DFT results

| formula | space group | functional | total magnetic moment per atom [Bohr magnetons per atom] |
|---|---|---|---|
| BaSc8As2Se8 | P2/m | r²SCAN | 0.00 |